First-principles data

When vacancy-mediated migration of Rh in TiAl3 (titanium trialuminide) [#139] (from substitutional Rh on the Al sublattice plus an Al vacancy, the most stable pair having Rh on an Ti site) is calculated with RPBE on r2SCAN geometries (remark: the same calculation in r2SCAN missed its lab check), the extrinsic diffusion activation energy (fixed vacancy concentration) is 0.85 eV. When a Zn atom (bonded to 4 O; 3.63 Å from the defect) at an O vacancy holding two H (charge 0; as two H on metals; the missing O was bonded to 1 Ga and 3 Zn; nearest metals Ga at 1.6 Å, Zn at 2.1 Å, Zn at 2.2 Å, Zn at 3.0 Å and Zn at 3.5 Å) in amorphous gallium zinc oxide with an atomic Ga:Zn ratio of 1:5 is calculated with LAK on r2SCAN geometries (remark: such values missed their lab check; a learned potential made the glass; includes a lasting rearrangement of the glass), the ⁶⁷Zn NMR quadrupolar coupling parameter C_Q is 25.7 MHz. When the reactant complex of the gas-phase oxidative addition Mo(CH2CHCH2)Cp(CO) + CH4 → MoH(CH2CHCH2)(CH3)Cp(CO) (2S+1 = 1) is calculated with ωB97X-D3(BJ), the S_rel (298 K, 1 bar, separated reactants as zero) is -126.7 J/(mol K) and the net charge of the first reactant fragment from Hirshfeld population analysis is -0.07 e. When vacancy-mediated migration of Ni in NbSi2 (niobium disilicide) [#180] (substitutional on the Nb site, paired with V_Nb) is calculated with PBEsol on r2SCAN geometries (remark: the same calculation in r2SCAN missed its lab check; an upper bound), the extrinsic diffusion activation energy (fixed vacancy concentration) is 4.45 eV.